[r2SCAN+U+rVV10] triclinic Bi₂CuCoO₆ (P1̄): volume = 12.4 Å³/atom
[r2SCAN meta-GGA] monoclinic Ba₃B₁₆O₈ (C2): calculated band gap = 0.56 eV